Calculated properties

| Formula | Symmetry | System | Method | Remark | Result |
|---|---|---|---|---|---|
| rhombohedral Al<sub>2</sub>CaB<sub>2</sub>O<sub>7</sub> | R32 | Ge replacing Al, substitution level 1/8 | HSE06 hybrid DFT | - | length of lattice vector a 4.816 angstrom; unit-cell parameter c 23.92 angstrom; mean dopant-site bond length (CN = 4) 1.907 angstrom; change in average atomic volume 1.648 % |
| monoclinic Ba<sub>2</sub>H<sub>2</sub>BrCl<sub>3</sub> | Pm | - | PET-MAD-S 1.6 (machine-learned potential) | - | modulus of rigidity (Hill average) 6.40 GPa; isotropic Young's modulus in the Voigt–Reuss–Hill (VRH) scheme 17.99 GPa; maximum zone-centre phonon frequency ω<sub>max</sub> of the modelled cell 4434 cm⁻¹; energy relative to the composition-weighted average of BaHBr<sub>2</sub> and BaHCl<sub>2</sub> in their P2/m forms 7.406 meV atom⁻¹; Poisson's ratio (Hill) 0.404; v<sub>L</sub> (polycrystal) 3.281 km s⁻¹ |
| tetragonal PdTi<sub>4</sub> | I4/mmm | (101) face, thickness t = 9.1 Å | MS-PBEl | - | WF 3.18 eV |
| rhombohedral MnBaF<sub>6</sub> | R-3m | - | DFT (PBEsol) | - | volume 13.5 Å³ per atom |
| orthorhombic Bi<sub>2</sub>RuTiO<sub>8</sub> | Amm2 | - | r2SCAN meta-GGA | - | mean density of states in a window of roughly ±0.4 eV centred on E<sub>F</sub> 0.369 states/eV per atom |
| tetragonal silver hexafluorotantalate | P4<sub>2</sub>/mcm | Sn replacing Ta, substitution level 1/4 | r2SCAN meta-GGA | doubtful | net spin magnetic moment per cell 1 Bohr magnetons |
| Hf3Co | Cmcm | - | HSE12 | - | mean density of states in a window of roughly ±0.4 eV centred on E<sub>F</sub> 0.766 states/eV per atom |
| Cs2KCuF6 | Fm-3m | S substituting for F, 1 in 24 | DFT (PBEsol) | - | calculated largest energy gap near the Fermi level 0.675 eV; calculated E<sub>LUMO</sub> − E<sub>HOMO</sub> 0.000 eV |